At the PBEsol (partly with r2SCAN force constants) + T-matrix and Boltzmann transport level, the O vacancy in indium gallium zinc oxide (R3m, No. 160) (ordered model, O site with 1 Ga and 3 Zn neighbors, q = +2, without phonon-carrier scattering, isotropic average) (remark: the same calculation in r2SCAN missed its lab check on dopants that give free carriers; the defect's scattering is probably a little low; the real, disordered material conducts heat much less well; a lower structure may have been missed; this charge state may not be the stable one) shows a defect concentration for a 10% reduction in lattice thermal conductivity at room temperature of 2.3e+19 cm^-3 and a defect concentration for a 50% reduction in lattice thermal conductivity at room temperature of 5.1e+20 cm^-3. According to r2SCAN + T-matrix and Boltzmann transport, a N_O center in c-indium oxide (uncharged, spin magnetic moment 1 μB) (remark: this method missed its lab check; leaves out scattering by the defect's spin or reorientation) has a defect concentration for a 10% reduction in lattice thermal conductivity at room temperature of 1.9e+20 cm^-3. According to r2SCAN + T-matrix and Boltzmann transport, a La_Si center in β-silicon carbide (defects of charge -1, ignoring scattering from mobile carriers) (remark: this method missed its lab check on dopants that give free carriers; the defect's scattering is probably a little low; may not be converged in the phonon mesh) has a defect concentration for a 10% reduction in lattice thermal conductivity at room temperature of 2.1e+18 cm^-3 and a defect concentration for a 50% reduction in lattice thermal conductivity at room temperature of 3.9e+19 cm^-3. According to HSE06 (partly with r2SCAN force constants) + T-matrix and Boltzmann transport, a Nb_Sn center in rutile tin dioxide (charge state +1, free-carrier scattering neglected, directionally averaged) (remark: the same calculation in r2SCAN missed its lab check on dopants that give free carriers; the defect's scattering is probably a little low; the change in the bonds probably reaches beyond the atoms calculated) has a defect concentration for a 10% reduction in lattice thermal conductivity at room temperature of 6.8e+19 cm^-3. According to HSE06 (partly with r2SCAN force constants) + T-matrix and Boltzmann transport, an As_Ga center in alpha-gallium oxide (R-3c, No. 167) (charge state +2, free-carrier scattering neglected, directionally averaged) (remark: the same calculation in r2SCAN missed its lab check on dopants that give free carriers; the defect's scattering is probably a little low) has a defect concentration for a 10% reduction in lattice thermal conductivity at room temperature of 1.9e+20 cm^-3. According to r2SCAN + T-matrix and Boltzmann transport, a Nb_Si center in beta-silicon nitride (P6_3/m, No. 176) (charge state +1, free-carrier scattering neglected, directionally averaged) (remark: this method missed its lab check on dopants that give free carriers; the defect's scattering is probably a little low; may not be converged in the phonon mesh; this method makes the pure crystal's conductivity far too high; a defect's relative effect may be much too large) has a defect concentration for a 10% reduction in lattice thermal conductivity at room temperature of 3e+18 cm^-3 and a defect concentration for a 50% reduction in lattice thermal conductivity at room temperature of 4.7e+19 cm^-3. At the r2SCAN + T-matrix and Boltzmann transport level, As on O's site in MgO (Fm-3m) (charge -1, no free-carrier scattering) (remark: this method missed its lab check on dopants that give free carriers; the defect's scattering is probably a little low) shows a defect concentration for a 10% reduction in lattice thermal conductivity at room temperature of 1.5e+19 cm^-3 and a defect concentration for a 50% reduction in lattice thermal conductivity at room temperature of 2.6e+20 cm^-3. At the HSE06 (partly with r2SCAN force constants) + T-matrix and Boltzmann transport level, an Au_Ga center in zinc-blende gallium arsenide (F-43m, No. 216) (defects of charge -2, ignoring scattering from mobile carriers) (remark: the same calculation in r2SCAN missed its lab check on dopants that give free carriers; the defect's scattering is probably a little low; from a small supercell, whose images affect the defect strongly) shows a defect concentration for a 10% reduction in lattice thermal conductivity at room temperature of 3.5e+18 cm^-3 and a defect concentration for a 50% reduction in lattice thermal conductivity at room temperature of 9.5e+19 cm^-3.